Computed values

TlSe-type In₀.₅Ga₀.₅Te (ε_biax = -1% in the (110) plane) was studied in HISS, where its strain-induced change in total energy equals 1.150 meV per atom and its average in-plane stress (tensile positive) equals -0.609 GPa.
As measured, unstrained MgGeP2 (sphalerite, F-43m) has a band gap of 2.0 eV. chalcopyrite MgGeP₂ (ε_biax = -2% in the (100) plane) was studied in LDA, where its calculated minimum vertical band gap equals 1.110 eV.